According to r2SCAN meta-GGA, As4BGa4Sb (R3m, no. 160) has a lattice parameter a of 3.964 Å and a unit-cell parameter c of 48.79 Å.
At the r2SCAN meta-GGA level, HfAuN (I4/mmm) shows a lattice parameter a of 3.861 Å, a unit-cell parameter c of 12.93 Å, a density of 13.42 g/cc, a mean nearest-neighbour (NN) spacing of 2.320 Å and a separation of the closest pair of atoms of 2.115 Å.
According to DFT (PBEsol), CoNi3Pt3 (R3m, no. 160) has a lattice parameter a of 2.648 Å, a unit-cell parameter c of 44.07 Å, a density of 15.27 g/cc, a mean nearest-neighbour (NN) spacing of 2.500 Å and a separation of the closest pair of atoms of 2.410 Å.
At the HSE06 hybrid DFT level, Mg2CdZnO4 (P-4m2) shows a lattice parameter a of 3.313 Å and a unit-cell parameter c of 9.363 Å.
According to r2SCAN meta-GGA, Sn_Cd in wurtzite CdTe (P63mc, no. 186) (1 of 18 replaced) has a lattice parameter a of 4.648 Å, a unit-cell parameter c of 7.660 Å, a ⟨d_NN⟩ (dopant site, 4-fold coordination) of 3.064 Å and an atomic volume change ΔΩ/Ω_0 of 1.571 %.
According to r2SCAN meta-GGA, Zr_Ti in O3Ti2 (Immm, no. 71) (x_Zr = 25%) has a lattice parameter a of 3.024 Å, a b of 4.023 Å, a unit-cell parameter c of 9.241 Å, a ⟨d_NN⟩ (dopant site, 6-fold coordination) of 2.128 Å and an atomic volume change ΔΩ/Ω_0 of 7.058 %.
At the r2SCAN meta-GGA level, CuGa5O8 (F-43m, no. 216) shows a lattice parameter a of 8.328 Å.
At the r2SCAN meta-GGA level, CrCu3Se4 (P-43m, no. 215) shows a lattice parameter a of 5.596 Å.
According to r2SCAN meta-GGA, N_C (site 3 of 4) in C4Hf2Nb3Ti3 (P3m1, no. 156) (1 of 16 replaced) has a lattice parameter a of 3.112 Å, a unit-cell parameter c of 20.01 Å, a ⟨d_NN⟩ (dopant site, 6-fold coordination) of 2.173 Å and an atomic volume change ΔΩ/Ω_0 of -0.276 %.
At the r2SCAN meta-GGA level, Pb_Tl in O4PTl3 (P63, no. 173) (x_Pb = 8.33%) shows a lattice parameter a of 8.475 Å, a unit-cell parameter c of 5.072 Å, a ⟨d_NN⟩ (dopant site, 3-fold coordination) of 2.321 Å and an atomic volume change ΔΩ/Ω_0 of -1.398 %.
At the r2SCAN meta-GGA level, Al_Zn in BaGe2YZn2 (P63/mmc, no. 194) (1 of 12 replaced) shows a lattice parameter a of 4.252 Å, a unit-cell parameter c of 18.17 Å, a ⟨d_NN⟩ (dopant site, 3-fold coordination) of 2.483 Å and an atomic volume change ΔΩ/Ω_0 of 0.314 %.
At the r2SCAN meta-GGA level, Ga_In in InPS2Se2 (P1, no. 1) (1 of 6 replaced) shows a lattice parameter a of 5.786 Å, a b of 5.974 Å, a unit-cell parameter c of 6.212 Å, a ⟨d_NN⟩ (dopant site, 4-fold coordination) of 2.377 Å and an atomic volume change ΔΩ/Ω_0 of -1.247 %.
According to r2SCAN meta-GGA, vanadium on the Ti site in NiAs-type STi (1 of 18 replaced) has a lattice parameter a of 3.263 Å, a unit-cell parameter c of 6.394 Å, a ⟨d_NN⟩ (dopant site, 6-fold coordination) of 2.450 Å and an atomic volume change ΔΩ/Ω_0 of -0.589 %.
According to HSE06 hybrid DFT, H_O (3-fold site) in Mg3O8V2 (R-3m, no. 166) (1 of 32 replaced) has a lattice parameter a of 6.013 Å, a unit-cell parameter c of 13.69 Å, a mean separation between the doped site and its nearest neighbour (NN) of 1.728 Å and an atomic volume change ΔΩ/Ω_0 of 0.554 %.
According to r2SCAN meta-GGA, Ga substituting for Ge (4-fold site) in Sr2MgRh4Ge3 (C222) (1 in 9) has a lattice parameter a of 6.002 Å, a b of 6.002 Å, a unit-cell parameter c of 10.52 Å, a ⟨d_NN⟩ (dopant site, 4-fold coordination) of 2.620 Å and an atomic volume change ΔΩ/Ω_0 of 0.139 %.
At the r2SCAN meta-GGA level, Co4HfZn8 (C2/m, no. 12) shows a lattice parameter a of 9.768 Å, a b of 8.480 Å and a unit-cell parameter c of 4.849 Å.